1. La<sub>2</sub>Y (space group P6<sub>3</sub>/mmc, hexagonal), spin-orbit: if heavy: anisotropic Eliashberg theory in r2SCAN (remark: relaxed again to a volume 9% larger than its try's) anisotropic Eliashberg T<sub>c</sub> (r2SCAN, with any spin-orbit correction) 13.7 K
2. Sc<sub>3</sub>TiN<sub>3</sub> (space group Cm, monoclinic), spin-orbit: if heavy: anisotropic Eliashberg theory in r2SCAN anisotropic Eliashberg T<sub>c</sub> (r2SCAN, with any spin-orbit correction) 2.3 K
3. CaYAs<sub>2</sub> (space group R-3m, rhombohedral), spin-orbit: if heavy: anisotropic Eliashberg theory in r2SCAN anisotropic Eliashberg T<sub>c</sub> (r2SCAN, with any spin-orbit correction) 0.0 K
4. ZnGa<sub>3</sub> (space group Cm, monoclinic), spin-orbit: if heavy: anisotropic Eliashberg theory in r2SCAN anisotropic Eliashberg T<sub>c</sub> (r2SCAN, with any spin-orbit correction) 1.0 K
5. CaC<sub>6</sub> (space group R-3m, rhombohedral): anisotropic Eliashberg theory in r2SCAN anisotropic Eliashberg T<sub>c</sub> (r2SCAN, with any spin-orbit correction) 14.6 K
6. Ca6Mg2O (space group Fm-3m): anisotropic Eliashberg theory in r2SCAN anisotropic Eliashberg T<sub>c</sub> (r2SCAN, with any spin-orbit correction) 0.0 K
7. NbV2 (space group Fd-3m), spin-orbit: if heavy: anisotropic Eliashberg theory in r2SCAN anisotropic Eliashberg T<sub>c</sub> (r2SCAN, with any spin-orbit correction) 16.9 K
8. TiNb<sub>4</sub>O<sub>5</sub> (space group P4/mmm, tetragonal), spin-orbit: if heavy: anisotropic Eliashberg theory in r2SCAN anisotropic Eliashberg T<sub>c</sub> (r2SCAN, with any spin-orbit correction) 1.4 K
9. Nb<sub>5</sub>BeSi<sub>2</sub> (space group I4/mcm, tetragonal), spin-orbit: if heavy: anisotropic Eliashberg theory in r2SCAN anisotropic Eliashberg T<sub>c</sub> (r2SCAN, with any spin-orbit correction) 8.4 K
10. Y<sub>2</sub>ZrBeB<sub>5</sub> (space group P-6m2, hexagonal), spin-orbit: if heavy: anisotropic Eliashberg theory in r2SCAN anisotropic Eliashberg T<sub>c</sub> (r2SCAN, with any spin-orbit correction) 4.4 K
11. Sc<sub>5</sub>S<sub>4</sub>Cl<sub>2</sub> (space group P3m1, trigonal): anisotropic Eliashberg theory in r2SCAN anisotropic Eliashberg T<sub>c</sub> (r2SCAN, with any spin-orbit correction) 7.3 K
12. Sc<sub>2</sub>Tc<sub>3</sub>Ni (space group R-3m, rhombohedral), spin-orbit: if heavy: anisotropic Eliashberg theory in r2SCAN anisotropic Eliashberg T<sub>c</sub> (r2SCAN, with any spin-orbit correction) 2.6 K
13. TiNbAl2 (space group P4/mmm), spin-orbit: if heavy: anisotropic Eliashberg theory in r2SCAN anisotropic Eliashberg T<sub>c</sub> (r2SCAN, with any spin-orbit correction) 2.4 K
14. YNiB2 (space group Pnma), spin-orbit: if heavy: anisotropic Eliashberg theory in r2SCAN anisotropic Eliashberg T<sub>c</sub> (r2SCAN, with any spin-orbit correction) 3.9 K
15. ZrNb12N (space group I4/mmm), spin-orbit: if heavy: anisotropic Eliashberg theory in r2SCAN anisotropic Eliashberg T<sub>c</sub> (r2SCAN, with any spin-orbit correction) 13.6 K
16. divanadium carbide (space group P-3m1, trigonal): anisotropic Eliashberg theory in r2SCAN anisotropic Eliashberg T<sub>c</sub> (r2SCAN, with any spin-orbit correction) 0.0 K
17. Y6Al2CH (space group Fm-3m), spin-orbit: if heavy: anisotropic Eliashberg theory in r2SCAN anisotropic Eliashberg T<sub>c</sub> (r2SCAN, with any spin-orbit correction) 0.0 K
18. YTcRu (space group Cmcm): anisotropic Eliashberg theory in r2SCAN anisotropic Eliashberg T<sub>c</sub> (r2SCAN, with any spin-orbit correction) 3.4 K
19. YZr<sub>2</sub>N<sub>3</sub> (space group P-3m1, trigonal), spin-orbit: if heavy: anisotropic Eliashberg theory in r2SCAN anisotropic Eliashberg T<sub>c</sub> (r2SCAN, with any spin-orbit correction) 9.2 K
20. molybdenum: anisotropic Eliashberg theory in r2SCAN anisotropic Eliashberg T<sub>c</sub> (r2SCAN, with any spin-orbit correction) 1.0 K
21. Mg<sub>3</sub>B<sub>2</sub>O<sub>2</sub> (space group R-3m, rhombohedral), spin-orbit: if heavy: anisotropic Eliashberg theory in r2SCAN anisotropic Eliashberg T<sub>c</sub> (r2SCAN, with any spin-orbit correction) 29.8 K
22. ordered Zr<sub>0.25</sub>Ti<sub>0.75</sub>N (space group Cmmm, orthorhombic), spin-orbit: if heavy: anisotropic Eliashberg theory in r2SCAN anisotropic Eliashberg T<sub>c</sub> (r2SCAN, with any spin-orbit correction) 13.3 K
23. Ti3TcZn (space group I4mm, tetragonal), spin-orbit: if heavy: anisotropic Eliashberg theory in r2SCAN anisotropic Eliashberg T<sub>c</sub> (r2SCAN, with any spin-orbit correction) 2.2 K
24. Pd<sub>6</sub>Ag<sub>2</sub>P (space group Fm-3m, cubic): anisotropic Eliashberg theory in r2SCAN anisotropic Eliashberg T<sub>c</sub> (r2SCAN, with any spin-orbit correction) 0.0 K